{"compound": "BaCuAs", "space_group": "P-6m2", "method": "PET-MAD-S 1.6 (machine-learned potential)", "bulk modulus B [GPa]": 54}
{"compound": "Hf4AlC2Se", "space_group": "P-6m2", "method": "PBEsol", "single-crystal elastic constant C33 [GPa]": 287.5, "single-crystal elastic constant C44 [GPa]": 127.1, "Voigt-Reuss-Hill Poisson ratio ν_VRH": 0.196, "v_L (polycrystal) [km/s]": 5.331, "polycrystalline transverse sound velocity [km/s]": 3.280, "θ_D^el [K]": 428.7}